Simulation summary

| crystal | case | method | remark | initial-state Ga 1s binding-energy shift (relative to its element's mean in the defect-free film) [eV] | initial-state Ga 1s binding-energy shift (relative to the same atom without the defect) [eV] |
|---|---|---|---|---|---|
| InGaZnO4 (amorphous, quench rate = 3 K/ps) | Ga atom (with a share of the trapped electrons; neighbours O at 1.86, 1.92 and 1.99 Å; nearest metal In at 2.73 Å; 1.74 Å from the defect) at an O vacancy holding one H (charge -1; as H on metal; the missing O was bonded to 2 In and 1 Ga; nearest metals Ga at 1.7 Å, In at 1.8 Å, In at 2.2 Å, Ga at 3.3 Å and Zn at 3.5 Å) | r2SCAN meta-GGA | not checked against measurements; a learned potential made the glass; it may ionize in a larger cell; metals trap two of the electrons, and in HSE06 such forms are almost never as stable as charge +1; without the cell's charged background, about 0.2 eV higher per unit of positive charge; with the core hole its sign may differ | -0.22 | -0.18 |